Computed values

According to r²SCAN, YMg4Pt (space group Pmma) has an abs. cross section per particle volume (small sphere in water, 400–700 nm) of 22 μm²/μm³ and an abs. cross section per particle volume (small sphere in water, 700–1350 nm) of 4.4 μm²/μm³. According to r²SCAN, HfPdSi (space group Pnma) has an abs. cross section per particle volume (small sphere in water, 400–700 nm) of 13 μm²/μm³ and an abs. cross section per particle volume (small sphere in water, 700–1350 nm) of 3.2 μm²/μm³. At the r²SCAN level, tetragonal As2 Ni1 Pd1 Sr1 (space group I-4m2) shows an abs. cross section per particle volume (small sphere in water, 400–700 nm) of 25 μm²/μm³ and an abs. cross section per particle volume (small sphere in water, 700–1350 nm) of 8.0 μm²/μm³. According to r²SCAN, hexagonal Al5 Si1 (space group P-62m) has an abs. cross section per particle volume (small sphere in water, 400–700 nm) of 1.7 μm²/μm³ and an abs. cross section per particle volume (small sphere in water, 700–1350 nm) of 0.55 μm²/μm³. At the r²SCAN level, orthorhombic B4 Co5 Zr2 (space group Fmmm) shows an abs. cross section per particle volume (small sphere in water, 400–700 nm) of 15 μm²/μm³ and an abs. cross section per particle volume (small sphere in water, 700–1350 nm) of 4.5 μm²/μm³. At the r²SCAN level, tetragonal Ni4 Sn2 Y1 (space group I4/mcm) shows an abs. cross section per particle volume (small sphere in water, 400–700 nm) of 17 μm²/μm³ and an abs. cross section per particle volume (small sphere in water, 700–1350 nm) of 6.5 μm²/μm³. According to r²SCAN+rVV10, monoclinic Au1 F1 (space group P21/m) has an abs. cross section per particle volume (small sphere in water, 400–700 nm) of 10 μm²/μm³ and an abs. cross section per particle volume (small sphere in water, 700–1350 nm) of 2.5 μm²/μm³. According to r²SCAN, orthorhombic Ba1 F7 Zn2 (space group Cmmm) has an abs. cross section per particle volume (small sphere in water, 400–700 nm) of 6.5 μm²/μm³ and an abs. cross section per particle volume (small sphere in water, 700–1350 nm) of 20 μm²/μm³. At the r²SCAN level, BaPt5Sn3 (space group Cmcm) shows an abs. cross section per particle volume (small sphere in water, 400–700 nm) of 21 μm²/μm³ and an abs. cross section per particle volume (small sphere in water, 700–1350 nm) of 5.8 μm²/μm³. According to r²SCAN, hexagonal Cu1 Lu1 Si1 (space group P63/mmc) has an abs. cross section per particle volume (small sphere in water, 400–700 nm) of 24 μm²/μm³ and an abs. cross section per particle volume (small sphere in water, 700–1350 nm) of 4.0 μm²/μm³. According to r²SCAN, Pd6GaAl (space group Cmmm) has an abs. cross section per particle volume (small sphere in water, 400–700 nm) of 17 μm²/μm³ and an abs. cross section per particle volume (small sphere in water, 700–1350 nm) of 4.2 μm²/μm³. At the r²SCAN level, Er3Ni6Ga2 (space group Im-3m) shows an abs. cross section per particle volume (small sphere in water, 400–700 nm) of 18 μm²/μm³ and an abs. cross section per particle volume (small sphere in water, 700–1350 nm) of 4.3 μm²/μm³.